{"compound": "BiTa₃K₄O₁₂", "space_group": "Im3̄m", "system": "Ti-for-Ta substitution (TiTa), site fraction 1/6", "method": "PBEsol+U", "remark": "doubtful", "total spin moment ms of the cell [μB]": 0.232, "max. atomic spin moment ms [μB]": 0.017}
{"compound": "coesite (SiO₂)", "system": "Li-for-Si substitution (LiSi) (site 1 of 2), site fraction 1/8", "method": "WC", "remark": "doubtful: it includes the strain energy of another functional's geometry", "energy of substitution [eV]": 9.74}
{"compound": "Sn₂PdLa", "space_group": "Cmcm", "system": "(001) surface plane, 9.3 Å thick film", "method": "r2SCAN+SOC", "work function [eV]": 4.04}
{"compound": "rhombohedral BiFeO3", "space_group": "R3c", "system": "Sb substituting for Fe, 1 in 8", "method": "PBEsol+DMFT", "largest long-lived d-shell local moment in the paramagnetic state [μB]": 4.716, "maximum equal-time d-shell moment [μB]": 4.742}
{"compound": "B1 PbS", "system": "Mg-for-Pb substitution (MgPb), site fraction 1/16", "method": "PBEsol", "energy of substitution [eV]": -1.31}
{"compound": "MgCd2S3", "space_group": "P-3m1", "system": "(10-10) surface, 13.1 Å film", "method": "HSE06", "valence band maximum below the vacuum level [eV]": 6.81}
{"compound": "Sc2Pt7RhIn6", "space_group": "Pm", "method": "HSE06", "cell volume per atom [Å³ per atom]": 17.5}
{"compound": "AlSCl", "space_group": "P3m1", "system": "isolated sheet, number of layers: 2", "method": "LDA", "energy of cleavage [J m-2]": 0.22}